Computed values

Crystal & Symmetry & System & Method & Remark & Smallest-magnitude principal value of the ²⁹Si hyperfine tensor [MHz] & ²⁹Si hyperfine parameter A$_2$ (principal values ordered by magnitude) [MHz] & Largest-magnitude principal value of the ²⁹Si hyperfine tensor [MHz] \\
\hline
4H-carborundum & - & $\mathrm{B_{C}}$, 4H polytype, charge +1, spin 1, on the quasi-cubic site of C, about Cs symmetry, nucleus: Si with 4 C at 1.88 to 1.90 Å, 4.77 Å from the atom with the most spin, mean of 2 alike & HSE06 & the ground state is unsure; the isotropic part lacks core polarization & 2.33 & 7.53 & 7.76 \\
diamond cubic Si & Fd-3m & Y on Si's site, charge 0, spin 1/2, about C1 symmetry, nucleus: Si with 4 Si at 2.32 to 2.37 Å, 2.32 Å from the atom with the most spin & HSE06 & sensitive to the k-mesh; the isotropic part lacks core polarization & -27.8 & -28.3 & -36.6 \\
beta-trisilicon tetranitride & - & $\mathrm{Mn_{Si}}$, charge +1, spin 1, about Cs symmetry, nucleus: Si with 4 N at 1.72 to 1.76 Å, 3.09 Å from the atom with the most spin, mean of 2 alike & HSE06 & the isotropic part lacks core polarization & -6.00 & -6.20 & -8.82 \\